| Compound | Space group | System | Functional | Remark | Result |
|---|---|---|---|---|---|
| an O vacancy with added F near the interface of amorphous HfO2 on amorphous InGaZn4O7 | - | 5.4 Å into the amorphous HfO2 from interface 1 | HSE06 hybrid DFT | one site in one model; not checked against measurements | energy gain on capture of a free F atom (positive if bound) without change of the charge state +1 7.11 eV |
| intralayer interstitial Si in free-standing monolayer MoTe2 (2H phase) | - | - | HSE06 hybrid DFT | such sites, shapes and spins missed their lab check | total spin moment, charge state +1 1 μ_B; d_min(Si–Mo) in charge state +1 2.32 angstrom; Bader charge of Si for the defect in charge state +1 0.67 e; total spin moment, charge state 0 0.0 μ_B; d_min(Si–Mo) in charge state 0 2.36 angstrom; Bader charge of Si for the defect in charge state 0 0.86 e |
| ScPd2Ga | Fm-3m | r2SCAN structure | PBEsol + Boltzmann transport with a constant mean free path | not checked against measurements; the lattice has imaginary phonons at 295 K in one or more functionals | transverse orbital magnetoresistance ratio averaged over three axes for field times mean free path of 100 T nm 0.94 %; transverse orbital magnetoresistance ratio averaged over three axes for field times mean free path of 1000 T nm 28 %; three-axis-averaged longitudinal orbital magnetoresistance at Bλ = 100 T·nm 0.32 %; three-axis-averaged longitudinal orbital magnetoresistance at Bλ = 1000 T·nm 8.2 % |
| gas-phase ion-pair formation e⁻ + SiH3(hmds) → SiH2(hmds)⁺ + H⁻ + e⁻ | - | hmds: bis(trimethylsilyl)amido | B2GP-PLYP-D3(BJ)//ωB97X-D3(BJ) | not checked against measurements | thermodynamic threshold (T = 0 K) 9.21 eV |